Calculations on Sn3Pb4S6Se (Cm, No. 8) with r2SCAN+rVV10 yield a computed largest eigenvalue gap in the neighborhood of the Fermi level of 0.541 eV and a computed E_LUMO − E_HOMO of 0.541 eV.
Calculations on AgY2NaSe4 (P2/m, No. 10) with GGA-PBEsol yield a computed largest eigenvalue gap in the neighborhood of the Fermi level of 1.396 eV and a computed E_LUMO − E_HOMO of 1.396 eV.